Computed values

beta-Si3N4 in P63/m, vacancy of N next to interstitial H, charge +1, spin 1/2, on the N site with 3 Si at a mean 1.73 Å, about Cs symmetry, nucleus: N with 3 Si at 1.71 to 1.74 Å, 3.8 Å from the atom with the most spin, mean of 2 alike; PBEsol on HSE06 geometries (remark: this charge is never the stable one); isotropic ¹⁴N hyperfine coupling a: 7.63 MHz; axial ¹⁴N hyperfine coupling b (A∥ = a + 2b): 1.34 MHz; quadrupole coupling eQVzz/h of ¹⁴N: -2.05 MHz; net spin on the atom (in its Voronoi cell): 0.025 electrons